First-principles data

MACE-MPA-0 (machine-learned potential) gives the Fe-Rh-Pt compound Fe5RhPt2 (P3m1) a volume of 13.5 Å³/atom.